{"compound": "orthorhombic LaZn4", "space_group": "Cmcm", "system": "r2SCAN cell and atomic positions, with b > a > c", "method": "LAK + Boltzmann transport with a constant relaxation time", "remark": "the same calculation in r2SCAN missed its lab check on Hall coefficients for a constant mean free path", "ordinary Hall coefficient for B ∥ a and ωcτ ≪ 1 at 295 K (RH < 0 for electrons) [×10⁻¹⁰ m³/C]": 3.11, "ordinary RH at 295 K (H ∥ b, low-field limit, negative if electron-like) [×10⁻¹⁰ m³/C]": -2.89, "295 K low-field ordinary Hall coefficient (B along c, electrons negative, holes positive) [×10⁻¹⁰ m³/C]": -0.647, "orientationally averaged weak-field ordinary Hall coefficient at 295 K [×10⁻¹⁰ m³/C]": -0.143}
{"compound": "orthorhombic LuB2C", "space_group": "Pbam", "system": "r2SCAN cell and atomic positions, with b > a > c", "method": "HSE06 + Boltzmann transport with a constant mean free path", "remark": "the same calculation in r2SCAN missed its lab check; so anisotropic that a polycrystal's value can lie far from the mean", "ordinary Hall coefficient for B ∥ a and ωcτ ≪ 1 at 295 K (RH < 0 for electrons) [×10⁻¹⁰ m³/C]": -1.66, "ordinary RH at 295 K (H ∥ b, low-field limit, negative if electron-like) [×10⁻¹⁰ m³/C]": -0.596, "295 K low-field ordinary Hall coefficient (B along c, electrons negative, holes positive) [×10⁻¹⁰ m³/C]": 0.124, "orientationally averaged weak-field ordinary Hall coefficient at 295 K [×10⁻¹⁰ m³/C]": -0.709}
{"compound": "orthorhombic Y3Rh3Ga8", "space_group": "Immm", "system": "r²SCAN geometry, a < b < c setting", "method": "PBEsol + Boltzmann transport with a constant relaxation time", "remark": "the same calculation in r2SCAN missed its lab check on Hall coefficients for a constant mean free path; the mean Hall coefficient's sign depends on the scattering that is assumed", "ordinary Hall coefficient for B ∥ a and ωcτ ≪ 1 at 295 K (RH < 0 for electrons) [×10⁻¹⁰ m³/C]": -6.48, "ordinary RH at 295 K (H ∥ b, low-field limit, negative if electron-like) [×10⁻¹⁰ m³/C]": -0.997, "295 K low-field ordinary Hall coefficient (B along c, electrons negative, holes positive) [×10⁻¹⁰ m³/C]": 0.036, "orientationally averaged weak-field ordinary Hall coefficient at 295 K [×10⁻¹⁰ m³/C]": -2.48}
{"compound": "hexagonal Zr5CuSn3", "space_group": "P6_3/mcm", "system": "r2SCAN-relaxed structure", "method": "LAK + Boltzmann transport with a constant relaxation time", "remark": "the same calculation in r2SCAN missed its lab check on Hall coefficients for a constant mean free path; a component's sign depends on the scattering that is assumed; may not be converged; so anisotropic that a polycrystal's value can lie far from the mean", "ordinary Hall coefficient for B ∥ a and ωcτ ≪ 1 at 295 K (RH < 0 for electrons) [×10⁻¹⁰ m³/C]": -1.18, "295 K low-field ordinary Hall coefficient (B along c, electrons negative, holes positive) [×10⁻¹⁰ m³/C]": 2.57, "orientationally averaged weak-field ordinary Hall coefficient at 295 K [×10⁻¹⁰ m³/C]": 0.068}